| Compound | Space group | System | Theory | Result |
|---|---|---|---|---|
| CdPbSe<sub>2</sub> | P3m1 | at p = 6 GPa | DFT (PBEsol) | hole effective mass (harmonic mean over directions) 0.636 m_0 |
| Sc8Te3Se9 | C2 | +4.5% biaxial strain in the (010) plane, other dimensions held | HSE06 hybrid DFT | calculated band-gap energy 1.45 eV |